Calculated properties

Compound, Space group, Theory, Result
BaGaON, Pca21, r²SCAN, electron effective mass along the a axis 0.74 m0; electron effective mass along c 2.2 m0; effective electron mass in the b direction 26 m0
rhombohedral CsNpTe₂, "R3̄m, no. 166", r²SCAN+rVV10, electron mass m* in the basal (ab) plane 0.37 m0; electron effective mass along c 0.68 m0
Rb2Li2HfO4, C2/m, r²SCAN, effective electron mass in the b direction 0.44 m0; electron effective mass along c 0.82 m0; effective electron mass along a* 7.0 m0
BaSbS2F, P-1, r²SCAN+rVV10, effective mass of electrons at an angle of 2° to the crystallographic b axis 0.24 m0; electron effective mass along the a axis 0.96 m0
monoclinic CuPtTeO₆, "C2/c, no. 15", r²SCAN, effective electron mass in the b direction 2.9 m0; mn* at 12° to the bc-plane normal 3.9 m0; effective mass of electrons at an angle of 12° to the crystallographic c axis 5.6 m0
trigonal Ba₃SrP₂N₆, "P3̄m1, no. 164", r²SCAN, electron mass m* in the basal (ab) plane 0.75 m0; electron effective mass along c 0.25 m0
LiBe2AlS4, I-42m, r²SCAN, electron mass m* in the basal (ab) plane 0.37 m0; electron effective mass along c 0.63 m0
tetragonal Cs₂WBr₂F₄, "I4/mmm, no. 139", r²SCAN+U+rVV10, electron mass m* in the basal (ab) plane 46 m0
orthorhombic Be₂PN₃, "Cmc2₁, no. 36", r²SCAN, electron effective mass along c 0.42 m0; electron effective mass along the a axis 0.60 m0; effective electron mass in the b direction 0.83 m0
orthorhombic samarium oxyfluoride, "Pnma, no. 62", r²SCAN, electron effective mass along the a axis 1.1 m0; electron effective mass along c 1.5 m0; effective electron mass in the b direction 1.7 m0
MgCdPdO4, Imma, r²SCAN, electron effective mass along the a axis 0.59 m0; electron effective mass along c 0.67 m0; effective electron mass in the b direction 0.72 m0
trigonal W₂MoTe₄Se₂, "P3m1, no. 156", r²SCAN+rVV10, electron mass m* in the basal (ab) plane 0.31 m0
monoclinic Fe₂AuBr₈, "C2/m, no. 12", r²SCAN+U+rVV10, electron mass 9° off the [101̄] direction 5.5 m0; effective electron mass in the b direction 6.5 m0; electron mass 30° off the [101] direction 9.0 m0
orthorhombic vanadium(III) metaphosphate, "P2₁2₁2₁, no. 19", r²SCAN+U, electron effective mass along the a axis 21 m0
hexagonal RbYTe₂, "P6₃/mmc, no. 194", r²SCAN+rVV10, electron mass m* in the basal (ab) plane 0.47 m0; electron effective mass along c 0.68 m0
monoclinic YbBiO₂I, "P2₁/m, no. 11", r²SCAN, effective electron mass in the b direction 0.87 m0; electron mass 7° off the [101̄] direction 0.93 m0; electron mass 3° off the [101] direction 4.9 m0